First-principles data

Within PBEsol, orthorhombic Sn2V2CGe3 (space group Pmm2) (in the Sn2Si2CGe3 lattice) is found to have a density of states within about 0.2 eV of the Fermi level of 0.783 states/eV per atom, a spin polarisation near the Fermi level of 23.91 % and a largest spin moment on one atom of 0.799 μB.
Within SCAN, rocksalt tin monoarsenide (space group Fm-3m) (under 4 GPa pressure) is found to have a density of states within about 0.2 eV of the Fermi level of 0.281 states/eV per atom and a mean Fermi velocity of 16.45 10⁵ m/s.
Within vdW-DF3-opt1, tetragonal SrMgZnGa2 (space group I-4m2) (under 1 GPa pressure) is found to have a density of states within about 0.2 eV of the Fermi level of 0.416 states/eV per atom.
cubic RhPdCuAl (space group F-43m) (under biaxial strain of +1% in the (111) plane) was studied in HSE06, where its density of states within about 0.2 eV of the Fermi level equals 0.161 states/eV per atom, its mean Fermi velocity equals 10.03 10⁵ m/s, its energy relative to the unstrained cell equals 2.721 meV/atom and its mean in-plane stress, positive in tension equals 3.263 GPa.
tetragonal Sc2Pt4Cu2B (space group I4/mmm) was studied in r²SCAN+SOC, where its density of states within about 0.2 eV of the Fermi level equals 0.524 states/eV per atom.
tetragonal Ni6GeAs (space group P4/mmm) (in the Ni6SnAs lattice) was studied in HSE06, where its density of states within about 0.2 eV of the Fermi level equals 0.368 states/eV per atom.
orthorhombic CdY3N (space group Pmmm) was studied in r²SCAN, where its density of states within about 0.2 eV of the Fermi level equals 0.625 states/eV per atom, its Drude plasma energy (mean over directions) equals 2.897 eV and its resistivity times mean free path, ρλ (mean over directions) equals 23.93 10⁻¹⁶ Ω m².
tetragonal vanadium diantimonide (VSb2) (space group I4/mcm) (in the FeSb2 lattice) was studied in MS-B86bl, where its density of states within about 0.2 eV of the Fermi level equals 0.699 states/eV per atom.
hexagonal Ti2Sn (space group P63/mmc) (under biaxial strain of +3% in the (0001) plane) was studied in r²SCAN-L, where its density of states within about 0.2 eV of the Fermi level equals 0.652 states/eV per atom, its energy relative to the unstrained cell equals 27.82 meV/atom and its mean in-plane stress, positive in tension equals 7.732 GPa.
Within LDA, rhombohedral Y2Ru3Ni (space group R-3m) is found to have a density of states within about 0.2 eV of the Fermi level of 0.688 states/eV per atom.
K2AuBr2Cl2 (space group Cmmm) (-1% biaxial strain in the (001) plane) was studied in r²SCAN+D4+SOC, where its density of states within about 0.2 eV of the Fermi level equals 0.438 states/eV per atom, its energy relative to the unstrained cell equals 0.696 meV/atom and its mean in-plane stress, positive in tension equals -0.389 GPa.
Within rVV10, 1T-tantalum(IV) sulfide (+3.6% [11-20] uniaxial strain, lateral dimensions fixed) is found to have a density of states within about 0.2 eV of the Fermi level of 0.598 states/eV per atom, a mean Fermi velocity of 4.636 10⁵ m/s, an energy relative to the unstrained cell of 11.69 meV/atom and a uniaxial stress, positive in tension of 4.968 GPa.
Within HSE06, rhombohedral Sc2InTe (space group R3m) is found to have a density of states within about 0.2 eV of the Fermi level of 0.562 states/eV per atom.
D022 TaPd3 (under biaxial strain of -1.5% in the (001) plane) was studied in PBEsol, where its density of states within about 0.2 eV of the Fermi level equals 0.345 states/eV per atom, its mean Fermi velocity equals 5.403 10⁵ m/s, its energy relative to the unstrained cell equals 7.895 meV/atom and its mean in-plane stress, positive in tension equals -5.783 GPa.
Within optB86b-vdW, NiAs-type ScTe (space group P63/mmc) (-1.5% uniaxial strain along [11-20]) is found to have a density of states within about 0.2 eV of the Fermi level of 0.849 states/eV per atom and a mean Fermi velocity of 2.878 10⁵ m/s.
Within HSE06, tetragonal ScZr2Al (space group I4/mmm) is found to have a density of states within about 0.2 eV of the Fermi level of 1.007 states/eV per atom and a mean Fermi velocity of 3.767 10⁵ m/s.